Simulation summary

compound, symmetry, system, theory, remark, formation energy with the Fermi level at midgap [eV]
hexagonal Ba5V3O12F, P63/m, "La on the Ba site (La_Ba), Wyckoff position 4f (1/3, 2/3, 0.0), most favorable growth conditions for the defect", r2SCAN with HSE06 band edges, further charges may be stable, -0.88
rhombohedral HgCd2O3, R-3m, "interstitial Hg (Hg_i), Δμ from equilibrium with the host's decomposition products", r2SCAN with HSE06 band edges, further charges may be stable, 1.92
rutile MgF2, P42/mnm, "O on the F site (OF), growth conditions most conducive to defect formation", r2SCAN with HSE06 band edges, -, 1.73
cubic In2O3, -, "Hf on the In site (HfIn), position 24d, fractional coordinates 0.28, 0, 0.25, growth limit with the lowest E_form for this defect", r2SCAN with HSE06 band edges, "further charges may be stable; Its formation energy is below zero at every Fermi level, so either the crystal takes up this defect in bulk, or a competing phase that would limit it isn't listed", -1.51